Calculated properties

Calculations on Na2ZnFeF6 (Amm2) (2:2 superlattice) with PBEsol+DMFT yield a largest long-lived d-shell local moment in the paramagnetic state of 3.917 μ_B and a maximum instantaneous local moment of a d shell of 3.927 μ_B.